Simulation summary

PdPtZrMg(1 1 0) in F-43m (13.7 Å slab) was studied in GGA-PBEsol, where its vacuum work function equals 3.98 eV.
Hf2YCa3As6(0 1 0) in C2/m (17.8 Å slab) was studied in HSEsol, where its vacuum work function equals 4.75 eV.
A sheet of ScIn2Se4 in R-3m (2 layers) was studied in LDA, where its vacuum work function equals 4.25 eV.
Cu2PdHf2(1 0 0) in P4/mbm (13.6 Å slab) was studied in vdW-DF, where its vacuum work function equals 3.37 eV.
Within LDA, AlAg6(0 0 1) in I4/mmm (13.5 Å slab) is found to have a vacuum work function of 4.63 eV.
ZrY5N6(0 1 0) in C2/m (10.2 Å slab) was studied in GGA-PBEsol, where its vacuum work function equals 2.54 eV.
BiCu2Sc2(1 0 1) in P4/mbm (8.4 Å slab) was studied in r²SCAN+SOC, where its vacuum work function equals 3.28 eV.
The (010) surface of La4Bi2AsN2 in C2/m (4.2 Å film) was studied in r²SCAN, where its vacuum work function equals 2.56 eV.
Within optB88-vdW, Ga2VZr6(10-10) in P-62m (6.5 Å slab) is found to have a vacuum work function of 3.89 eV.
A (0001) thin film of Mo2Ti3 (~9 Å slab cut parallel to the {111} planes of the cubic parent structure) was studied in r²SCAN, where its vacuum work function equals 3.70 eV.
A (100) film of YRh2Ga2 (about 8 Å thick (on the ordered crystal's own axes), with Al for the outermost Ga) was studied in GGA-PBEsol, where its vacuum work function equals 4.03 eV.
Within vdW-DF-C09, SnAg5Au6(0 1 0) in C2/m (8.7 Å slab) is found to have a vacuum work function of 4.38 eV.